Simulation summary

r²SCAN+rVV10//rev-vdW-DF2 predicts that Al(Me-amd)I adsorbed on Al/Cu-terminated θ-CuAl2(101) (Me-amd: N,N'-dimethylacetamidinate) (remark: the same calculation in rev-vdW-DF2 missed its lab check) has a ΔE$_{form}$, energy zero set by solid Al and CH$_4$, NH$_3$, HI and H$_2$ gases of 1.30 eV.